Crystal; Space group; Case; Theory; Remark; Defect formation energy [eV]
Ag₆BaIn₆; C2/m; neutral point defect Ba(In) (site 1 of 3), 26-atom cell, from the pure elements; PET-OMAD-S (machine-learned potential); -; 0.46
CHf₅N₅Ti; Pm; neutral point defect V(N) (site 1 of 5), 24-atom cell, from the pure elements; r²SCAN+SOC; doubtful: it includes the strain energy of another functional's geometry; 3.36
In₃Mg₂; R3̄m; neutral point defect V(In) (next to 6 In and 6 Mg), 35-atom cell, In-rich; r2SCAN meta-GGA; -; 0.97
Y6AlTe2; P-62m; neutral Te interstitial, 27-atom cell, from the pure elements; DFT (PBEsol); -; -0.39
Ge3Si; P3; neutral Si vacancy (site 2 of 3), 72-atom cell, Ge-rich; HSE06 hybrid DFT; doubtful: it includes the strain energy of another functional's geometry; 3.15
Co₇Fe₈Ni; I4/mmm; neutral point defect V(Co) (site 4 of 4), 32-atom cell, from the pure elements; r2SCAN meta-GGA; -; 1.91
Co₂Fe; R3m; neutral point defect V(Co) (6-fold site), 24-atom cell, Fe-rich; r2SCAN meta-GGA; doubtful: it includes the strain energy of another functional's geometry; 0.02
Ba₃MgSe₈Y₃; R3̄m; neutral point defect V(Y), 30-atom cell, from the pure elements; r2SCAN meta-GGA; -; 5.28
Al₃Ti₂Zn; P6₃/mmc; neutral point defect V(Ti), 36-atom cell, from the pure elements; DFT (PBEsol); -; 2.65
TiSn3S6Te2; P3m1; neutral S vacancy (site 5 of 6), 36-atom cell, from the pure elements; DFT-LDA; doubtful: it includes the strain energy of another functional's geometry; 1.62
O₂ScY; R3̄m; neutral point defect Y(Sc), 28-atom cell, from the pure elements; HSE06 hybrid DFT; doubtful: it includes the strain energy of another functional's geometry; 0.20
Ni₄PdSc₅; P4/mmm; neutral point defect V(Ni) (site 1 of 2), 40-atom cell, from the pure elements; DFT (PBEsol); -; 1.44
MoPt₇; I4/mmm; neutral point defect V(Pt) (next to 12 Pt), 40-atom cell, Pt-rich; r2SCAN meta-GGA; -; 1.04
Cd6HgTe7; R3m; neutral Cd vacancy (site 5 of 6), 42-atom cell, from the pure elements; DFT (PBEsol); -; 2.41
Cd₂MgS₆Zn₃; P3m1; neutral point defect Mg(Zn) (site 2 of 3), 48-atom cell, from the pure elements; PET-OMat-S (machine-learned potential); -; -1.22
CuTe2Se2; P-1; neutral Se-on-Te antisite, 30-atom cell, from the pure elements; HSE06 hybrid DFT; doubtful: it includes the strain energy of another functional's geometry; -0.03
Mo2RuNiSi2; R3m; neutral Si vacancy (10-fold site), 24-atom cell, from the pure elements; HSE06 hybrid DFT; doubtful: it includes the strain energy of another functional's geometry; 3.24
AsSb₃Te₃; C2/m; neutral point defect Liᵢ, 42-atom cell, from the pure elements; HSE06+D3(BJ); doubtful: it includes the strain energy of another functional's geometry; -0.95
KH3Cu2P2O8F2; C2/m; neutral O vacancy (site 3 of 3), 36-atom cell, from the pure elements; HSE06 hybrid DFT; doubtful: it includes the strain energy of another functional's geometry; 4.04
ordered W₀.₇₅Mo₀.₂₅Ge₀.₂₅Si₁.₇₅; Imm2; neutral point defect W(Si) (site 1 of 5), 36-atom cell, from the pure elements; HSE06 hybrid DFT; doubtful: it includes the strain energy of another functional's geometry; 4.31
ordered Hf₀.₂Zr₀.₈Se₂; C2/m; neutral point defect V(Se) (site 3 of 5), 30-atom cell, from the pure elements; BEEF-vdW; -; 2.89
RhTi₂; Cmcm; neutral point defect V(Rh), 36-atom cell, Ti-rich; BEEF-vdW; doubtful: it includes the strain energy of another functional's geometry; 0.98
AlAu₂Mg₃Y₃; P6̄2m; neutral point defect Mgᵢ, 27-atom cell, from the pure elements; HSE06 hybrid DFT; doubtful: it includes the strain energy of another functional's geometry; 2.26
In₂Mg₃Pd₄; P3̄m1; neutral point defect Pd(In), 36-atom cell, from the pure elements; r²SCAN+rVV10; -; 0.63